DFT results

Ti7Mn2 (space group C2/m), -1.6% biaxial strain in the (001) plane
functional: vdW-DF-C09
density of states within about 0.2 eV of the Fermi level: 1.052 states/eV per atom